First-principles data

Formula  Space group  Case  Theory  Remark  E − EFM (FM-initialized reference) [meV per Mn atom]
Mn3Pd5  P4/mmm  no spin  revTPSS  doubtful: it includes the strain energy of another functional's geometry  1047
hexagonal Mn3GeSn2  #191  spin-restricted  PBEsol+SOC  doubtful: it includes the strain energy of another functional's geometry  234.5
trigonal MnZnS2  #156  spin-restricted  r²SCAN  -  2363
rhombohedral MnPd2Al4  #166  ferromagnetic (10-10) sheets with alternating magnetization  HISS  doubtful: it includes the strain energy of another functional's geometry  116.0
trigonal Ta2MnS2Se4  #156  ferromagnetic (0001) sheets with alternating magnetization  r2SCAN+rVV10  doubtful: it includes the strain energy of another functional's geometry  0.40
MnAu5  Pmmn  no spin  LDA  doubtful: it includes the strain energy of another functional's geometry  1550
hexagonal Y3MnAl3SiGe  #174  ferromagnetic (10-11) sheets with alternating magnetization  mBEEF  doubtful: it includes the strain energy of another functional's geometry  -170.9
tetragonal Sr2Mn2OSe2F2  #139  spin-restricted  BEEF-vdW  doubtful: it includes the strain energy of another functional's geometry  1225
rhombohedral Cd3MnTe4  #160  ferromagnetic (0001) sheets with alternating magnetization  LDA  doubtful: it includes the strain energy of another functional's geometry  -1.27
Mg2MnIBr5  Cm  spins alternating (010) planes  MS0  doubtful: it includes the strain energy of another functional's geometry  -4.30
hexagonal Mn4AlC2As  #187  spin-restricted  PBEsol+SOC  doubtful: it includes the strain energy of another functional's geometry  53.24
tetragonal Sc4WMn5  #123  spin-restricted  HSE  doubtful: it includes the strain energy of another functional's geometry  1204
tetragonal LaMnNP  #129  ferromagnetic (110) sheets with alternating magnetization  TM  doubtful: it includes the strain energy of another functional's geometry  116.5
Ni2In-type Mn2Sn  -  ferromagnetic (11-20) sheets with alternating magnetization  vdW-DF-C09  doubtful: it includes the strain energy of another functional's geometry  28.32
tetragonal Mn5Pt4Au  #123  ferromagnetic (100) sheets with alternating magnetization  HSE  doubtful: it includes the strain energy of another functional's geometry  -96.66
monoclinic Ba2MnB2O6  #12  ferromagnetic (010) sheets with alternating magnetization  LDA+U  doubtful: it includes the strain energy of another functional's geometry  -4.44
tetragonal La2MnPt3As4  #115  spin-restricted  LDA  doubtful: it includes the strain energy of another functional's geometry  84.47
Sc4Mn4PbSi3  I4mm  no spin  optB88-vdW  doubtful: it includes the strain energy of another functional's geometry  13.42
tetragonal Ba2MnZn2As2O2  #139  ferromagnetic (001) sheets with alternating magnetization  N12  doubtful: it includes the strain energy of another functional's geometry  -4.83
orthorhombic Mn5B6  #65  spin-restricted  LDA  doubtful: it includes the strain energy of another functional's geometry  -44.64
rhombohedral Na2HgMnCl6  #146  spin-restricted  GGA-PBEsol  -  1892
monoclinic Mg2MnWO6  #14  ferromagnetic (001) sheets with alternating magnetization  HSE  doubtful: it includes the strain energy of another functional's geometry  -3.71
KMnBiCl6  P312  spins alternating (10-11) planes  BEEF-vdW  doubtful: it includes the strain energy of another functional's geometry  -1.75
tetragonal LaMnSiN  #129  spin-restricted  RPA@PBEsol  doubtful: it includes the strain energy of another functional's geometry  106.1
orthorhombic CdMnSSe  #25  ferromagnetic (010) sheets with alternating magnetization  PBEsol+U+SOC  doubtful: it includes the strain energy of another functional's geometry  11.13
monoclinic Mn2Pd3Ag4Au2  #12  spin-restricted  r2SCAN+rVV10  doubtful: it includes the strain energy of another functional's geometry  3285
hexagonal Sc3Hf3MnTeSe  #174  spin-restricted  WC  doubtful: it includes the strain energy of another functional's geometry  17.87
orthorhombic Ca2MnSe3  #63  ferromagnetic (001) sheets with alternating magnetization  BLYP  doubtful: it includes the strain energy of another functional's geometry  -28.69
rhombohedral Na2MnTeO6  #146  spin-restricted  GGA-PBEsol  -  1399
NaMnSi2O6 pyroxene  -  ferromagnetic (001) sheets with alternating magnetization  BLYP  doubtful: it includes the strain energy of another functional's geometry  -6.04
LaMnAl6  P4/mmm  spins alternating (001) planes  r2SCAN+rVV10  doubtful: it includes the strain energy of another functional's geometry  17.96
orthorhombic ordered MnPd2Si0.5Ge0.5  #38  ferromagnetic (010) sheets with alternating magnetization  MS-B86bl  doubtful: it includes the strain energy of another functional's geometry  10.67